cubic GaAs(110) with a cubic CuBr(110) overlayer by r²SCAN+rVV10 (remark: not checked against measurements) => valence band offset E_v(film) − E_v(substrate) 0.20 eV, conduction band offset E_c(film) − E_c(substrate) 0.15 eV [experimental value: the interface of GaAs with CuBr: valence band offset = 0.85 eV (GaAs's edge is the higher, photoemission), conduction band offset = 0.74 eV (CuBr's edge is the higher, photoemission)]
KTaO3/LaSc0.75In0.25O3 on KTaO3(001) by a dielectric-dependent hybrid with spin–orbit coupling (remark: this method failed a lab check: barrier for electrons) => conduction band offset E_c(second layer) − E_c(first layer) 2.845 eV